{"formula": "clean m-HfO2(001)", "case": "reacted Ta(NMe2)5 (split into C8H24N4Ta (on Hf and O) and C2H6N (on Hf)), 0.95 nm⁻² coverage", "xc": "r2SCAN on r2SCAN+rVV10 geometries", "remark": "the surface is metastable, as it has a lower form; includes a rearrangement of the slab; other products may be lower", "change in vacuum level on adsorption (after minus before) [eV]": -1.28}
{"formula": "non-crystalline Al2O3 carrying 7.2 OH per nm² of surface", "case": "intact adsorbed Hf(OEt)4, 0.45 nm⁻² coverage", "xc": "r2SCAN on r2SCAN+rVV10 geometries", "remark": "one small patch, and a learned potential made the glass; the surface is metastable, as it has a lower form; a bond of the surface opens", "change in vacuum level on adsorption (after minus before) [eV]": 0.02}